Calculated properties

compound	symmetry	case	method	remark	formation energy [eV]
InGa3Al4As8	C2, no. 5	neutral V_Al center (site 1 of 3), 32-atom supercell, elemental reference states	vdW-DF-C09	doubtful: it includes the strain energy of another functional's geometry	3.45
Zn3Al	P4/mmm	neutral Al vacancy, 32-atom cell, Al-rich	MACE-MPA-0 (machine-learned potential)	-	0.19
Hf6GaBi2	P-62m	neutral Hf-on-Bi antisite, 27-atom cell, from the pure elements	OFR2	doubtful: it includes the strain energy of another functional's geometry	2.36
Y2TiNbGe2	P-4m2, no. 115	neutral V_Y center, 24-atom supercell, elemental reference states	LDA	doubtful: it includes the strain energy of another functional's geometry	3.77
TiTaRu6	P4/mmm, no. 123	neutral C_i center, 32-atom supercell, elemental reference states	r²SCAN+SOC	-	-0.86
RhAg7	Fm-3m	neutral Rh vacancy, 32-atom cell, Ag-rich	r²SCAN	-	1.10
Mg2ScCu9	C2/m	neutral Cu vacancy (site 3 of 3), 36-atom cell, from the pure elements	r²SCAN	-	1.13
Cd2Zn5Te7	R3m, no. 160	neutral V_Cd center (site 1 of 2), 42-atom supercell, elemental reference states	HSE06	doubtful: it includes the strain energy of another functional's geometry	2.99
Ni4Ga3Ge	R3, no. 146	neutral N_i center, 32-atom supercell, elemental reference states	LDA	doubtful: it includes the strain energy of another functional's geometry	1.97
Pd3Sb2	Ibam	neutral Sb vacancy, 30-atom cell, Pd-rich	PET-OMat-S (machine-learned potential)	-	0.88
MgCd3Zn2O6	Cm, no. 8	neutral V_O center (site 6 of 6), 24-atom supercell, elemental reference states	HSE06	doubtful: it includes the strain energy of another functional's geometry	3.08
TaVO5	Pmc21	neutral O vacancy (site 2 of 5), 28-atom cell, from the pure elements	TM	doubtful: it includes the strain energy of another functional's geometry	5.23
AgTlSn2Cl6	P1, no. 1	neutral V_Sn center (6-fold site), 30-atom supercell, elemental reference states	PBEsol	-	1.54
Ga2SeS	R-3m, no. 166	neutral Ga_S center, 32-atom supercell, elemental reference states	MACE-MPA-0 (machine-learned potential)	doubtful: it includes the strain energy of another functional's geometry	2.69
WSTe	P-6m2	neutral S-on-W antisite (next to 6 S), 24-atom cell, from the pure elements	rVV10	-	4.08
MgRhPdGa	F-43m, no. 216	neutral V_Pd center, 32-atom supercell, elemental reference states	MACE-MPA-0 (machine-learned potential)	-	1.39